crystal & symmetry & system & method & VBM depth below vacuum [eV] \\
\hline
SiO2 & - & (110) film, about 12 Å thick, with Se for the outermost O & PBE & 6.56 \\
HgZnTe$_{2}$ & R3m & (11$\bar{2}$0) surface, 4.4 Å film & PBE & 5.04 \\